P63/mmc BN(0001) on Fd-3m Ag2MoO4(110)
functional: r2SCAN+rVV10
work of separation: 0.381 J/m2
closest atomic contact across the interface: 2.40 Å
interface dipole potential step ΔV: -0.846 eV

tetragonal PdHg (101)/orthorhombic RuSb2 (010) stack
functional: r2SCAN+rVV10
remark: this method failed a lab check: work of separation
work of separation: 1.47 J/m2

monoclinic Pt5Se4 (001)/monoclinic Gd3BiO3 (100) stack
functional: r2SCAN+rVV10
remark: this method failed a lab check: work of separation
work of separation: 1.55 J/m2

Fm-3m Co(111) on R-3m BaTiF6(11-20)
functional: r2SCAN+rVV10
remark: this method failed a lab check: work of separation
work of separation: 0.375 J/m2